Simulation summary

In experiments on CaLa2S4 (Th3P4 type, I-43d), the band gap is 2.7 eV (powder).
Q: What does HSE06 give for CaLa2S4 [I-42d]?
A: The calculated bandgap energy is 3.00 eV.